Formula; Space group; Theory; Remark; Formation energy [eV per atom]; expt.
Sn₃SSe₂Te₃; P3m1; rev-vdW-DF2; -; -0.2; -
Pb₃SnTi₂O₉; P4mm; DFT (LDA); doubtful: it includes the strain energy of another functional's geometry; -2.3; -
Au₂ZnSiSe₂S₂; C2; optB86b-vdW; -; -0.3; -
Mg₂CdZnO₄; I4̄2m; RPA@r2SCAN; doubtful: it includes the strain energy of another functional's geometry; -2.2; -
TaW3; P2/m; r2SCAN+D3(BJ)-ATM; -; -0.1; -
K₂AlTlTe₄; I4̄2m; r2SCAN+D3(BJ)-ATM; -; -0.8; -
PtPdAgMg; Pmmm; DFT-PBEsol; -; -0.4; -
SnPb₅Si₂; I4̄; PET-OMat-S (machine-learned potential); -; 0.3; -
CaV2Ga4; I4/mmm; DFT (LDA); -; -0.4; -
Al₃As₂P; Imm2; MACE-MPA-0+D3(BJ) (machine-learned potential); -; -0.5; -
ScPdGe; P6̄2m; DFT-r2SCAN; -; -1.0; -
AgLi₂AsS₄; I4̄2m; AM05; doubtful: it includes the strain energy of another functional's geometry; -0.5; -
Ga₂AlB₂Sb₅; R3m; vdW-DF-cx; -; 0.2; -
TaAu₃Zn₂; P4/mmm; OFR2; -; -0.2; -
CaLa₃Al₈; P3m1; r2SCAN+SOC; -; -0.5; -
TaTi₅C₃; R3; DFT-PBEsol; -; -0.7; -
LaRu₂Si₂B; P4/mmm; PET-OMat-S (machine-learned potential); -; -0.7; -
HfNbMo; Imma; r2SCAN+SOC; -; -0.1; -
Nb₂Si; P6̄2m; WC; doubtful: it includes the strain energy of another functional's geometry; -0.5; -
TiOsIn₂; F4̄3m; BEEF-vdW; -; 0.2; -
ZnBiI; Cmcm; HSE06+D3(BJ); -; -0.4; -
cubic CdO₂; -; r2SCAN+rVV10; -; -0.7; -
ZnO; I4/m; DFT-HSE06; doubtful: it includes the strain energy of another functional's geometry; -1.5; ZnO (zincite, P63mc): formation enthalpy = -1.805 eV/atom (298 K)
InS; Fm3̄m; HSE06+D3(BJ); doubtful: it includes the strain energy of another functional's geometry; -0.5; InS (Pnnm): formation enthalpy = -33 kcal/mol, or -0.716 eV/atom (298 K)